monoclinic gallium sesquioxide, complex formed by a Zr-on-Ga substitution and a Be-on-Ga substitution (ZrGa–BeGa), q = +1, S = 1/2, 4-fold and 6-fold coordinated Ga sites with mean O–Ga distances of 1.84 and 2.00 Å, approximate C1 symmetry by DD-PBE0 on HSE06 geometries => net spin on all the Be atoms -0.01 electrons, net spin on all the Ga atoms -0.01 electrons, net spin on all the O atoms 1.02 electrons, net spin on all the Zr atoms 0.00 electrons
cubic diamond (carbon), complex formed by substitutional N and substitutional Be (NC–BeC), q = +1, S = 1, approx. C3v by DD-PBE0 on HSE06 geometries => net spin on all the Be atoms 0.21 electrons, net spin on all the C atoms 1.78 electrons, net spin on all the N atoms 0.01 electrons